DFT results

At the transition-state theory on r²SCAN+rVV10 level, Mo_1 on Ta(110) (remark: this method missed its lab check on barriers) shows a surface-diffusion hop rate per path, lowest-barrier direction, 25 °C of 110 s⁻¹, a surface-diffusion hop rate per path, lowest-barrier direction, 100 °C of 13000 s⁻¹, a surface-diffusion hop rate per path, lowest-barrier direction, 250 °C of 3.2e+06 s⁻¹ and a surface-diffusion hop rate per path, lowest-barrier direction, 400 °C of 6.8e+07 s⁻¹.

According to PBE0-D3(BJ)//ωB97X-D3(BJ), the gas-phase dissociative electron attachment e⁻ + MoCl3(NCMe)2 → MoCl2(NCMe)2⁻ + Cl (NCMe: acetonitrile) (remark: not checked against measurements; a ground state's spin is unsure) has a 0 K thermochemical threshold energy of 2.92 eV.